DFT results

Q: What does B3LYP-D4/C-PCM give for the intermediate of the MoO2(OH)-OMoO2OH + F⁻ reaction (Mo–O cleavage, aqueous, MoO3 cluster model) (4 further explicit waters, etchant at 1 mol/L, a path on which the metal first binds the new group; at this point: with the bond whole and a new group other than water on the metal)?
A: The Mo-O distance (bond to the leaving group) is 1.898 Å, the Mo-F distance (new bond) is 1.933 Å and the angle between the new bond and the bond to the leaving group is 152 degrees.